First-principles data

r2SCAN run on Ta₂MnSe₄ in P-1, substitutional tungsten impurity at the manganese site (W(Mn)), 1 in 4 finished: density of states within about 0.4 eV of the Fermi level = 0.302 states/eV per atom, spin polarisation near the Fermi level = -3.88 %, net spin moment of the cell = 2.777 μB, largest spin moment on one atom = 4.346 μB
BEEF-vdW run on TiRh₅Zn₂(100) in I4/mmm, 9.8 Å film (remark: doubtful: it includes the strain energy of another functional's geometry) finished: surface energy = 1.95 J/m²
PBEsol run on tetragonal PbTiO3 in P4mm, V substituting for Ti, 12.5% V (remark: doubtful: it relaxed to a cell whose proportions differ from the given one's by over 8%) finished: net spin moment of the cell = 1 μB, largest spin moment on one atom = 0.630 μB
HSE06 run on Sc2Se3 in Fddd, (010) surface, 8.0 Å film finished: mean distance to the nearest neighbour = 2.626 Å, distance between the film's outermost nuclei = 6.284 Å, shortest distance between two atoms = 2.592 Å
r2SCAN+rVV10 run on CoAlCl₆ in C2 finished: mean spacing of the layers = 5.729 Å
r2SCAN run on InGa3Te2S2 in Pm (remark: doubtful) finished: hole mass (harmonic mean over directions) = 0.349 m_e
HSE06 run on Sc₃Au₂AlZn₃ in Cm (remark: doubtful: it includes the strain energy of another functional's geometry) finished: energy of mixing from Sc3Au2Zn4 and Sc3Au2Al4 in the C2/m structure = -10.81 meV/atom
HISS run on Ir₂Pt₆GeSi₇ in Pm, neutral interstitial platinum (Ptᵢ), 32-atom cell finished: density of states within about 0.4 eV of the Fermi level = 0.136 states/eV per atom